crystal, space group, method, result
Mg6Pd7Al16, Fm-3m, DFT-r2SCAN, mean atoms-in-molecules (AIM) charge on Mg 1.48 e; mean atoms-in-molecules (AIM) charge on Pd -3.89 e; mean atoms-in-molecules (AIM) charge on Al 1.15 e
HfZrMoAu, P4mm, DFT-r2SCAN, mean atoms-in-molecules (AIM) charge on Hf 1.30 e; mean atoms-in-molecules (AIM) charge on Zr 1.32 e; mean atoms-in-molecules (AIM) charge on Mo -1.11 e; mean atoms-in-molecules (AIM) charge on Au -1.51 e